DFT results

DFT-r2SCAN predicts that neutral Al on the Ti site (AlTi) in tetragonal Ti2TaNi2Al5 (P4/mbm) (40-atom cell, μ_i = μ_i(pure element)) has a formation energy E_f of 0.61 eV.
PBEsol+DMFT gives orthorhombic CaCoO2 (Cmmm) a maximum long-time d-shell magnetic moment in the paramagnetic phase of 2.890 Bohr magnetons and a maximum equal-time d-shell moment of 2.914 Bohr magnetons.
OFR2 predicts that orthorhombic TiWMoAl9 (Fmm2) has a density of states within about 0.4 eV of the Fermi energy of 0.358 states/eV per atom.
r2SCAN+SOC gives a (100) slab of tetragonal BaMgAg (I4/mmm) (7.1-Å-thick slab) a vacuum work function of 2.70 eV.
SCAN+rVV10 predicts that In at the Pd position (InPd) in cubic SrPdP (P213) (substituted fraction x = 1/8) (remark: doubtful: it includes the strain energy of another functional's geometry) has an energy of substitution of 1.79 eV.
r2SCAN+D3(BJ) predicts that Si at the Se position (SiSe) (site 2 of 2) in hexagonal NbSe2 (P63/mmc) (substituted fraction x = 1/32) (remark: doubtful) has an energy of substitution of 2.62 eV.
MACE-MPA-0 (machine-learned potential) predicts that orthorhombic La2Mn5B4 (Fmmm) has an average volume per atom of 13.0 Å³ per atom.
DFT-PBEsol predicts that Gd at the Nb position (GdNb) in ferroelectric LiNbO3 (R3c) (substituted fraction x = 1/8) has a total spin magnetic moment of the cell of 5 Bohr magnetons and a maximum local spin moment of 6.463 Bohr magnetons.